Computed values

monoclinic Cu2SnTe3 [Cc, No. 9]
functional: r2SCAN+rVV10
states at the Fermi level per eV per atom of its element (Cu 3d): 0.036
states at the Fermi level per eV per atom of its element (Sn 5s): 0.027
states at the Fermi level per eV per atom of its element (Sn 5p): 0.007
states at the Fermi level per eV per atom of its element (Te 5s): 0.002
states at the Fermi level per eV per atom of its element (Te 5p): 0.066